{"formula": "diamond cubic Si", "sg": "Fd-3m", "case": "C on Si's site next to a vacancy of Si, in its lowest form at each charge", "xc": "HSE06 hybrid DFT", "remark": "the spin is unsure", "change in formation energy at a hydrostatic volume change of -1.5% (charge 0) [meV]": -288, "change in formation energy at a hydrostatic volume change of +1.5% (charge 0) [meV]": 257, "change in formation energy at -2% biaxial strain in the (001) plane in the most favourable orientation (charge 0) [meV]": -764, "change in formation energy at +2% biaxial strain in the (001) plane in the most favourable orientation (charge 0) [meV]": 285, "change in formation energy at -1% strain under uniaxial stress along [110] in the most favourable orientation (charge 0) [meV]": -294, "change in formation energy at +1% strain under uniaxial stress along [110] in the most favourable orientation (charge 0) [meV]": 15}
{"formula": "monoclinic InGaZnO4 (IGZO)", "sg": "P2/m", "case": "W(In)–v(In) pair, cation-ordered cell, minimum-energy defect configuration for every charge state", "xc": "HSE06 hybrid DFT", "remark": "the supercell may bias an open shell's anisotropy; not checked against measurements", "change in formation energy at a hydrostatic volume change of -1.5% (charge -1, Fermi level at the valence band top) [meV]": -43, "change in formation energy at -2% biaxial strain in the (001) plane (charge -1, Fermi level at the valence band top) [meV]": -248, "change in formation energy at -1% strain under uniaxial stress along [100] (charge -1, Fermi level at the valence band top) [meV]": -28, "change in formation energy at +1% strain under uniaxial stress along [100] (charge -1, Fermi level at the valence band top) [meV]": 19}
{"formula": "zinc-blende SiGe", "sg": "F-43m", "case": "point defect Zn(i), ordered alloy, lowest-energy configuration for each charge state", "xc": "HSE06 hybrid DFT", "remark": "not checked against measurements", "change in formation energy at a hydrostatic volume change of -1.5% (charge +1, Fermi level at the valence band top) [meV]": 112, "change in formation energy at a hydrostatic volume change of +1.5% (charge +1, Fermi level at the valence band top) [meV]": -108, "change in formation energy at -2% biaxial strain in the (001) plane (charge +1, Fermi level at the valence band top) [meV]": 279, "change in formation energy at +2% biaxial strain in the (001) plane (charge +1, Fermi level at the valence band top) [meV]": -25, "change in formation energy at -1% strain under uniaxial stress along [110] (charge +1, Fermi level at the valence band top) [meV]": 115, "change in formation energy at +1% strain under uniaxial stress along [110] (charge +1, Fermi level at the valence band top) [meV]": -6}
{"formula": "β-gallium oxide", "case": "N(O)–Li(i) pair, lowest formation energy configuration for each q", "xc": "HSE06 hybrid DFT", "remark": "not checked against measurements", "change in formation energy at a hydrostatic volume change of -1.5% (charge 0) [meV]": 154, "change in formation energy at a hydrostatic volume change of +1.5% (charge 0) [meV]": -146, "change in formation energy at -2% biaxial strain in the (001) plane (charge 0) [meV]": 444, "change in formation energy at +2% biaxial strain in the (001) plane (charge 0) [meV]": -376, "change in formation energy at -1% strain under uniaxial stress along [100] (charge 0) [meV]": 121, "change in formation energy at +1% strain under uniaxial stress along [100] (charge 0) [meV]": -122}
{"formula": "alpha-gallium nitride", "case": "B(Ga)–H(i) pair, lowest formation energy configuration for each q", "xc": "HSE06 hybrid DFT", "remark": "not checked against measurements", "change in formation energy at a hydrostatic volume change of -1.5% (charge +1, Fermi level at the valence band top) [meV]": -91, "change in formation energy at a hydrostatic volume change of +1.5% (charge +1, Fermi level at the valence band top) [meV]": 84, "change in formation energy at -2% biaxial strain in the (001) plane (charge +1, Fermi level at the valence band top) [meV]": -36, "change in formation energy at +2% biaxial strain in the (001) plane (charge +1, Fermi level at the valence band top) [meV]": 113, "change in formation energy at -1% strain under uniaxial stress along [100] in the most favourable orientation (charge +1, Fermi level at the valence band top) [meV]": -49, "change in formation energy at +1% strain under uniaxial stress along [100] in the most favourable orientation (charge +1, Fermi level at the valence band top) [meV]": -9}
{"formula": "low quartz (silica)", "case": "point defect As(Si), lowest formation energy configuration for each q", "xc": "HSE06 hybrid DFT", "remark": "not checked against measurements", "change in formation energy at a hydrostatic volume change of -1.5% (charge +1, Fermi level at the valence band top) [meV]": -28, "change in formation energy at a hydrostatic volume change of +1.5% (charge +1, Fermi level at the valence band top) [meV]": 33, "change in formation energy at -2% biaxial strain in the (001) plane (charge +1, Fermi level at the valence band top) [meV]": -82, "change in formation energy at +2% biaxial strain in the (001) plane (charge +1, Fermi level at the valence band top) [meV]": 106, "change in formation energy at -1% strain under uniaxial stress along [100] in the most favourable orientation (charge +1, Fermi level at the valence band top) [meV]": -23, "change in formation energy at +1% strain under uniaxial stress along [100] in the most favourable orientation (charge +1, Fermi level at the valence band top) [meV]": 27}
{"formula": "ZB gallium arsenide", "case": "point defect Si(Ga), lowest formation energy configuration for each q", "xc": "HSE06 hybrid DFT", "change in formation energy at a hydrostatic volume change of -1.5% (charge +1, Fermi level at the valence band top) [meV]": -18, "change in formation energy at a hydrostatic volume change of +1.5% (charge +1, Fermi level at the valence band top) [meV]": 18, "change in formation energy at -2% biaxial strain in the (001) plane (charge +1, Fermi level at the valence band top) [meV]": 54, "change in formation energy at +2% biaxial strain in the (001) plane (charge +1, Fermi level at the valence band top) [meV]": 165, "change in formation energy at -1% strain under uniaxial stress along [110] (charge +1, Fermi level at the valence band top) [meV]": 53, "change in formation energy at +1% strain under uniaxial stress along [110] (charge +1, Fermi level at the valence band top) [meV]": 40}
{"formula": "rutile germanium dioxide", "sg": "P4_2/mnm", "case": "Si(Ge)–v(Ge) pair, lowest formation energy configuration for each q", "xc": "HSE06 hybrid DFT", "remark": "the supercell may bias an open shell's anisotropy; not checked against measurements", "change in formation energy at a hydrostatic volume change of -1.5% (charge -2, Fermi level at the valence band top) [meV]": 51, "change in formation energy at a hydrostatic volume change of +1.5% (charge -2, Fermi level at the valence band top) [meV]": -72, "change in formation energy at -2% biaxial strain in the (001) plane (charge -2, Fermi level at the valence band top) [meV]": 266, "change in formation energy at +2% biaxial strain in the (001) plane (charge -2, Fermi level at the valence band top) [meV]": -357, "change in formation energy at -1% strain under uniaxial stress along [100] in the most favourable orientation (charge -2, Fermi level at the valence band top) [meV]": 32, "change in formation energy at +1% strain under uniaxial stress along [100] in the most favourable orientation (charge -2, Fermi level at the valence band top) [meV]": -54}
{"formula": "cubic C (carbon)", "sg": "Fd-3m", "case": "point defect Tc(C), lowest formation energy configuration for each q", "xc": "HSE06 hybrid DFT", "change in formation energy at a hydrostatic volume change of -1.5% (charge +1, Fermi level at the valence band top) [meV]": 583, "change in formation energy at a hydrostatic volume change of +1.5% (charge +1, Fermi level at the valence band top) [meV]": -568, "change in formation energy at -2% biaxial strain in the (001) plane in the most favourable orientation (charge +1, Fermi level at the valence band top) [meV]": 1492, "change in formation energy at +2% biaxial strain in the (001) plane in the most favourable orientation (charge +1, Fermi level at the valence band top) [meV]": -1092, "change in formation energy at -1% strain under uniaxial stress along [110] in the most favourable orientation (charge +1, Fermi level at the valence band top) [meV]": 380, "change in formation energy at +1% strain under uniaxial stress along [110] in the most favourable orientation (charge +1, Fermi level at the valence band top) [meV]": -275}
{"formula": "C-type yttrium oxide", "case": "point defect Cl(O), lowest formation energy configuration for each q", "xc": "HSE06 hybrid DFT", "remark": "the supercell may bias an open shell's anisotropy; not checked against measurements", "change in formation energy at a hydrostatic volume change of -1.5% (charge -1, Fermi level at the valence band top) [meV]": 236, "change in formation energy at a hydrostatic volume change of +1.5% (charge -1, Fermi level at the valence band top) [meV]": -232, "change in formation energy at -2% biaxial strain in the (001) plane in the most favourable orientation (charge -1, Fermi level at the valence band top) [meV]": 221, "change in formation energy at +2% biaxial strain in the (001) plane in the most favourable orientation (charge -1, Fermi level at the valence band top) [meV]": -402, "change in formation energy at -1% strain under uniaxial stress along [110] in the most favourable orientation (charge -1, Fermi level at the valence band top) [meV]": 15, "change in formation energy at +1% strain under uniaxial stress along [110] in the most favourable orientation (charge -1, Fermi level at the valence band top) [meV]": -132}
{"formula": "C54 TiSi2", "sg": "Fddd", "case": "Au on Ti's site", "xc": "GGA-PBEsol", "remark": "not checked against measurements", "change in formation energy at a hydrostatic volume change of -1.5% [meV]": 43, "change in formation energy at a hydrostatic volume change of +1.5% [meV]": -44, "change in formation energy at -2% biaxial strain in the (001) plane [meV]": 27, "change in formation energy at +2% biaxial strain in the (001) plane [meV]": -141, "change in formation energy at -1% strain under uniaxial stress along [100] [meV]": -11, "change in formation energy at +1% strain under uniaxial stress along [100] [meV]": 0}
{"formula": "4H-silicon carbide", "case": "O(i)–O(i) pair, lowest formation energy configuration for each q", "xc": "HSE06 hybrid DFT", "remark": "not checked against measurements", "change in formation energy at a hydrostatic volume change of -1.5% (charge -2, Fermi level at the valence band top) [meV]": 380, "change in formation energy at a hydrostatic volume change of +1.5% (charge -2, Fermi level at the valence band top) [meV]": -371, "change in formation energy at -2% biaxial strain in the (001) plane (charge -2, Fermi level at the valence band top) [meV]": 944, "change in formation energy at +2% biaxial strain in the (001) plane (charge -2, Fermi level at the valence band top) [meV]": -1259, "change in formation energy at -1% strain under uniaxial stress along [100] in the most favourable orientation (charge -2, Fermi level at the valence band top) [meV]": -45, "change in formation energy at +1% strain under uniaxial stress along [100] in the most favourable orientation (charge -2, Fermi level at the valence band top) [meV]": -348}